First-principles data

Task: estimate the PBEsol+DMFT result for As2MoTa (Imm2) (under biaxial strain of +2% in the (100) plane).
Answer: largest lasting moment of a d shell in the paramagnet 0.081 μB, largest instantaneous moment of a d shell 1.759 μB and mass enhancement of the quasiparticles 1.061

Task: estimate the MACE-MPA-0 (machine-learned potential) result for BaNi (P63/mmc) (remark: without LO-TO splitting).
Answer: highest zone-center phonon 212 cm-1